First-principles data

HSE06 gives the point defect Cu_Mg in MgO (space group No. 225) (most stable geometry for each charge state) (remark: the supercell may bias an open shell's anisotropy; not checked against measurements) a transition level above the valence band top at a hydrostatic volume change of -1.5% (+1/0) of 1.418 eV, a transition level above the valence band top at a hydrostatic volume change of +1.5% (+1/0) of 1.366 eV, a transition level above the valence band top at -2% biaxial strain in the (001) plane in the most favourable orientation (+1/0) of 1.260 eV, a transition level above the valence band top at +2% biaxial strain in the (001) plane in the most favourable orientation (+1/0) of 1.226 eV, a transition level above the valence band top at -1% strain under uniaxial stress along [110] in the most favourable orientation (+1/0) of 1.341 eV and a transition level above the valence band top at +1% strain under uniaxial stress along [110] in the most favourable orientation (+1/0) of 1.313 eV.